{"formula": "NpAsSe", "sg": "P4/nmm", "case": "neutral Np vacancy, 24-atom cell", "xc": "DFT (PBEsol)", "DOS near EF (about ±0.4 eV) [states/eV per atom]": 1.761, "spin polarisation in the vicinity of the Fermi level [%]": 85.66, "net spin magnetic moment per cell [Bohr magnetons]": 22.86, "maximum spin magnetic moment on a single atom [Bohr magnetons]": 3.166}
{"formula": "C₅Si₃TaTi", "sg": "P3m1, #156", "case": "substitutional W impurity at the Ta site, 1 out of 4", "xc": "BEEF-vdW", "DOS near EF (about ±0.4 eV) [states/eV per atom]": 0.188}
{"formula": "Ag₄AlZn₂", "sg": "Cmmm, #65", "case": "neutral Zn-site vacancy, 28 atoms per supercell", "xc": "DFT (r2SCAN)", "remark": "doubtful", "DOS near EF (about ±0.4 eV) [states/eV per atom]": 0.284}
{"formula": "In₂PdRh₃Y₂", "sg": "P3m1, #156", "case": "neutral Pd interstitial, 32 atoms per supercell", "xc": "hybrid DFT (HSE06)", "DOS near EF (about ±0.4 eV) [states/eV per atom]": 0.419}
{"formula": "NbS2", "sg": "P-6m2", "xc": "rVV10", "DOS near EF (about ±0.4 eV) [states/eV per atom]": 0.739}
{"formula": "In₃Se₄", "sg": "R-3m, #166", "case": "substitutional Ag impurity at the In site (3-fold site), 1 out of 12", "xc": "rVV10", "DOS near EF (about ±0.4 eV) [states/eV per atom]": 0.231}
{"formula": "AsGaS₂Y₄", "sg": "P2/m, #10", "xc": "r2SCAN+D3(BJ)-ATM", "DOS near EF (about ±0.4 eV) [states/eV per atom]": 0.283}
{"formula": "Au₈Ba₃Sn₃", "sg": "P-1, #2", "case": "substitutional Al impurity at the Sn site (5-fold site), 1 out of 6", "xc": "hybrid DFT (HSE06)", "DOS near EF (about ±0.4 eV) [states/eV per atom]": 0.349}